First-principles data

## tetragonal PbTiO3 in P4mm
RS-DDH results
E$_{onset}$ (α = 10 μm⁻¹): 4.826 eV
R(589 nm): 16.83 %
n at 589 nm: 2.391
optical extinction coefficient at a wavelength of 589 nm: 0.000
n at 193 nm: 3.003
optical extinction coefficient at a wavelength of 193 nm: 1.549
measured: refractive index = 2.6977 (at 589 nm)

## β-OsP$_{4}$ in P$\bar{1}$
B3LYP results
E$_{onset}$ (α = 10 μm⁻¹): 3.011 eV
R(589 nm): 34.16 %
n at 589 nm: 3.813
optical extinction coefficient at a wavelength of 589 nm: 0.000
n at 193 nm: 3.056
optical extinction coefficient at a wavelength of 193 nm: 3.106

## InLu$_{2}$F$_{7}$ in Cmmm
B3LYP results
E$_{onset}$ (α = 10 μm⁻¹): 6.045 eV
R(589 nm): 5.278 %
n at 589 nm: 1.597
optical extinction coefficient at a wavelength of 589 nm: 0.000
n at 193 nm: 2.195
optical extinction coefficient at a wavelength of 193 nm: 0.413

## CaF$_{2}$ in Fm$\bar{3}$m
r2SCAN0 results
E$_{onset}$ (α = 10 μm⁻¹): 11.07 eV
R(589 nm): 2.993 %
n at 589 nm: 1.418
optical extinction coefficient at a wavelength of 589 nm: 0.000
n at 193 nm: 1.473
optical extinction coefficient at a wavelength of 193 nm: 0.000
measured: refractive index = 1.4338 (polycrystal, at 589 nm, 297 K, hot-pressed, 99.998% dense, spectrometer)

## BiSr$_{2}$CsO$_{5}$ in Immm
HSE12 results
E$_{onset}$ (α = 10 μm⁻¹): 4.161 eV
R(589 nm): 10.35 %
n at 589 nm: 1.949
optical extinction coefficient at a wavelength of 589 nm: 0.000
n at 193 nm: 2.186
optical extinction coefficient at a wavelength of 193 nm: 0.171

## SnSi3S4Te4 in P1
rev-vdW-DF2 results
E$_{onset}$ (α = 10 μm⁻¹): 1.947 eV
R(589 nm): 31.05 %
n at 589 nm: 3.381
optical extinction coefficient at a wavelength of 589 nm: 0.648
n at 193 nm: 1.875
optical extinction coefficient at a wavelength of 193 nm: 1.808

## SnAg$_{2}$MgSe$_{4}$ in C2
PBE0 results
E$_{onset}$ (α = 10 μm⁻¹): 2.948 eV
R(589 nm): 22.03 %
n at 589 nm: 2.769
optical extinction coefficient at a wavelength of 589 nm: 0.029
n at 193 nm: 2.233
optical extinction coefficient at a wavelength of 193 nm: 1.343

## ZnCdSn2O6 in R32
DD-r2SCANH results
E$_{onset}$ (α = 10 μm⁻¹): 4.559 eV
R(589 nm): 10.29 %
n at 589 nm: 1.945
optical extinction coefficient at a wavelength of 589 nm: 0.000
n at 193 nm: 2.111
optical extinction coefficient at a wavelength of 193 nm: 0.351

## beta-MoMgO$_{4}$, Mg-site Zn (Zn$_{Mg}$) (site 2 of 2), substitution level 1/4
SCAN results
E$_{onset}$ (α = 10 μm⁻¹): 4.252 eV
R(589 nm): 13.17 %
n at 589 nm: 2.139
optical extinction coefficient at a wavelength of 589 nm: 0.000
n at 193 nm: 2.099
optical extinction coefficient at a wavelength of 193 nm: 0.840

## MgAs$_{3}$P in Pc
HSE06 hybrid DFT results
E$_{onset}$ (α = 10 μm⁻¹): 2.363 eV
R(589 nm): 32.91 %
n at 589 nm: 3.665
optical extinction coefficient at a wavelength of 589 nm: 0.297
n at 193 nm: 2.064
optical extinction coefficient at a wavelength of 193 nm: 2.682

## Ga$_{2}$Al$_{4}$AsP$_{5}$ in P1
HSE06 hybrid DFT results
E$_{onset}$ (α = 10 μm⁻¹): 3.611 eV
R(589 nm): 25.45 %
n at 589 nm: 3.036
optical extinction coefficient at a wavelength of 589 nm: 0.000
n at 193 nm: 2.020
optical extinction coefficient at a wavelength of 193 nm: 3.047

## AuAg$_{3}$Ca$_{2}$Si$_{2}$S$_{8}$ in P2
HSE06 hybrid DFT results
E$_{onset}$ (α = 10 μm⁻¹): 3.447 eV
R(589 nm): 20.22 %
n at 589 nm: 2.634
optical extinction coefficient at a wavelength of 589 nm: 0.015
n at 193 nm: 2.427
optical extinction coefficient at a wavelength of 193 nm: 1.591